Calculated properties

## AlB₂Cr₃ (Pmmm)
DFT (r2SCAN) results
density: 5.68 g cm⁻³
energy above the convex hull of competing phases: 58 meV atom⁻¹
crystal binding energy relative to isolated atoms: 4.71 eV atom⁻¹
DOS(EF): 0.41 per eV per atom

## Lu2Ru3B10 (P2/m)
DFT-PBE results
density: 8.71 g cm⁻³
energy above the convex hull of competing phases: 141 meV atom⁻¹
crystal binding energy relative to isolated atoms: 6.50 eV atom⁻¹
DOS(EF): 0.36 per eV per atom

## AgF₄Tl (I4̄m2)
DFT-PBE results
density: 5.30 g cm⁻³
energy above the convex hull of competing phases: -21 meV atom⁻¹
crystal binding energy relative to isolated atoms: 3.04 eV atom⁻¹

## K3AuO2 (Ibam)
DFT (r2SCAN) results
density: 4.70 g cm⁻³
crystal binding energy relative to isolated atoms: 3.06 eV atom⁻¹

## PdSb₂Y₂ (P6₃mc)
r2SCAN+rVV10 results
density: 6.95 g cm⁻³
energy above the convex hull of competing phases: 42 meV atom⁻¹
crystal binding energy relative to isolated atoms: 5.01 eV atom⁻¹
DOS(EF): 0.09 per eV per atom

## CuLi₄O₄Zn (Pmm2)
DFT (r2SCAN) results
density: 3.80 g cm⁻³
energy above the convex hull of competing phases: 102 meV atom⁻¹
crystal binding energy relative to isolated atoms: 3.91 eV atom⁻¹

## lithium manganese(III) oxide (I4̄2d)
DFT (r2SCAN) results
density: 3.91 g cm⁻³
energy above the convex hull of competing phases: 200 meV atom⁻¹
crystal binding energy relative to isolated atoms: 4.62 eV atom⁻¹
expt.: LiMnO2 (orthorhombic, Pmmn): density 4.2 g/cm³

## LuRh4B4 (P42/nmc)
DFT-PBE results
density: 10.00 g cm⁻³
energy above the convex hull of competing phases: 16 meV atom⁻¹
crystal binding energy relative to isolated atoms: 6.35 eV atom⁻¹
DOS(EF): 0.47 per eV per atom

## K₂S₄TaTl (I4̄2m)
r2SCAN+rVV10 results
density: 4.37 g cm⁻³
energy above the convex hull of competing phases: 18 meV atom⁻¹
crystal binding energy relative to isolated atoms: 4.34 eV atom⁻¹

## Fe₂Se₂Tl (C2/m)
DFT (r2SCAN) results
density: 7.33 g cm⁻³
crystal binding energy relative to isolated atoms: 3.65 eV atom⁻¹

## Ba₂O₇PdSi₂ (P4̄2₁m)
DFT (r2SCAN) results
density: 4.80 g cm⁻³
energy above the convex hull of competing phases: 116 meV atom⁻¹
crystal binding energy relative to isolated atoms: 5.80 eV atom⁻¹

## PPbRbS₄ (P2₁2₁2₁)
DFT (r2SCAN) results
density: 3.87 g cm⁻³
energy above the convex hull of competing phases: -29 meV atom⁻¹
crystal binding energy relative to isolated atoms: 3.51 eV atom⁻¹
expt.: PPbRbS4 (phase not stated): density 4.053 g/cm³ (153 K, X-ray density, below the 182-184 K transition)

## Cu2SeS3 (P21/m)
r2SCAN+rVV10 results
density: 4.62 g cm⁻³
energy above the convex hull of competing phases: 76 meV atom⁻¹
crystal binding energy relative to isolated atoms: 3.49 eV atom⁻¹
DOS(EF): 0.10 per eV per atom

## cobalt oxyfluoride (P4₂/m)
r2SCAN+U results
density: 5.02 g cm⁻³

## spinel copper cobalt sulfide
r2SCAN+rVV10 results
density: 4.96 g cm⁻³
energy above the convex hull of competing phases: -43 meV atom⁻¹
crystal binding energy relative to isolated atoms: 4.31 eV atom⁻¹
DOS(EF): 0.57 per eV per atom
expt.: density 4.83 g/cm³ (carrollite)

## technetium tetrachloride (Cmmm)
r2SCAN+rVV10 results
density: 3.36 g cm⁻³
crystal binding energy relative to isolated atoms: 3.36 eV atom⁻¹
expt.: TcCl4 (Pbca): density 3.3 g/cm³